DFT results

DFT (r2SCAN) gives lithium orthotantalate (Li3TaO4) (space group I-43m) a formation energy of -2.71 eV per atom. DFT (LDA) gives Nb3Sr4SbO14 (space group Cm) (remark: doubtful: it includes the strain energy of another functional's geometry) a formation energy of -3.13 eV per atom. DFT (r2SCAN) gives RhMn3Te8 (space group R-3m) (remark: doubtful: it includes the strain energy of another functional's geometry) a formation energy of -0.40 eV per atom. DFT (r2SCAN) gives Cu5Pt2Rh (space group I4/mmm) a formation energy of -0.08 eV per atom. DFT (r2SCAN) predicts that strontium metavanadate (SrV2O6) (space group C2/m) has a formation energy of -2.79 eV per atom. HSE06+D3(BJ) gives a sheet of Pt3TaTeSe7 (space group Pm) (1 layer) (remark: doubtful: it includes the strain energy of another functional's geometry) a formation energy of -0.31 eV per atom. hybrid DFT (HSE06) predicts that HfZr5P2As2 (space group Cm) has a formation energy of -1.09 eV per atom. optB86b-vdW predicts that Bi2Se3 (space group P21/m) (remark: doubtful: it includes the strain energy of another functional's geometry) has a formation energy of -0.36 eV per atom. As measured, Bi2Se3 (tetradymite type, R-3m) has a formation enthalpy of -140 kJ/mol (273 K). DFT-PBEsol predicts that MoWOsTe4 (space group P-1) has a formation energy of -0.18 eV per atom. DFT (r2SCAN) predicts that Cu2CoZr (space group I4/mmm) has a formation energy of -0.09 eV per atom. DFT-PBEsol predicts that V2CaO5 (space group Cmcm) has a formation energy of -2.60 eV per atom. hybrid DFT (HSE06) predicts that BiInAg (space group F-43m) (remark: doubtful: it includes the strain energy of another functional's geometry) has a formation energy of 0.05 eV per atom.